Computed values

Task: estimate the HSE06 result for monoclinic Rb$_2$ThO$_3$ (space group C2/m).
Answer: enthalpy of formation -2.57 eV per atom